DFT results

We ran DFT-LDA on zirconium molybdenum sulfide (Zr2MoS6) in C2/m, No. 12 and found that its net spin moment is 0.00 μ_B/atom.